Within LDA (VWN), GaSeTeTl (R3m, no. 160) is found to have a density of states within about 0.2 eV of the Fermi level of 0.138 states/eV per atom.